Task: estimate the DFT-LDA result for an ultrathin sheet of MnMgSSe (remark: not the ground state; doubtful).
Answer: ionization potential (IP) 5.63 eV